{"compound": "amorphous InGaZnO4 with a low mass density of 5.53 g cm⁻³", "system": "O atom (bonded to 1 Ga and 2 Zn; 3.91 Å from the defect) at interstitial H (charge +1; as a hydroxyl; nearest metals In at 2.5 Å, Zn at 2.6 Å, Zn at 2.8 Å, Ga at 2.9 Å and Zn at 3.2 Å)", "method": "r²SCAN", "remark": "such values missed their lab check; a learned potential made the glass", "¹⁷O C_Q [MHz]": 4.68, "quadrupole asymmetry parameter η": 0.46}